Simulation summary

Mg3Zn (P63/mmc); DFT-r2SCAN; spin polarisation of the current, negative for the minority spin 0.0 %
ScPtSi (Pnma); DFT-r2SCAN; spin polarisation of the current, negative for the minority spin 0.0 %; lowest plasma frequency of any direction 3.02 eV; highest plasma frequency of any direction 5.10 eV; resistivity times mean free path 17.8 10⁻¹⁶ Ω m²; resistivity times mean free path, along the best axis 10.1 10⁻¹⁶ Ω m²; resistivity times mean free path, along the worst axis 32.7 10⁻¹⁶ Ω m²